DFT results

| Compound | Symmetry | Case | Functional | Remark | Result | experiment |
|---|---|---|---|---|---|---|
| Cd3MgZn2Se5Te | Cm, #8 | - | MS0 | doubtful: it includes the strain energy of another functional's geometry | mixing energy relative to Cd3Zn3Se5Te and Cd3Mg3Se5Te in the Cm structure -9.738 meV atom⁻¹ | - |
| Ta10W | C2/m | (001) surface, 6.2 Å film | HSE03 | - | electronic density of states near the Fermi level (within about 0.2 eV) 0.942 states/eV per atom | - |
| cesium dibromoiodate(I) (CsIBr2) | R-3m, #166 | (11-20)-oriented surface, film thickness 9.6 Å | r2SCAN+SOC | doubtful: it includes the strain energy of another functional's geometry | surface energy 0.1 J m⁻² | - |
| YSc2AlO6 | R3, #146 | neutral Cu_i, calculated in a cell of 40 atoms | HISS | - | calculated largest energy gap near the Fermi level 3.308 eV; calculated energy separation between the highest filled and lowest empty states 1.775 eV; net μ_spin per cell 1 Bohr magnetons; largest local magnetic moment (spin contribution) 0.274 Bohr magnetons | - |
| Mo2C | P-31m | (10-10) surface, 18.0 Å film | DFT-HSE06 | - | calculated band gap 0.0 eV | bulk Mo2C (hexagonal, L'3 type, P63/mmc): band gap = 0 eV (a metal, no gap) |
| La3AuAl3Si2 | P31m, #157 | neutral Al_Si, 27-site supercell, all Δμ = 0 relative to the elemental phases | PET-OMAD-S (machine-learned potential) | - | formation energy E_f 0.6 eV | - |
| (10-10) HfAu2Al surface | P6_3/mmc, #194 | film thickness 11.4 Å | WC | doubtful: it includes the strain energy of another functional's geometry | surface energy 2.0 J m⁻² | - |
| (11-20) Na2CdSTe surface | P3m1, #156 | film thickness 9.1 Å | N12-SX | - | calculated band gap 2.7 eV | - |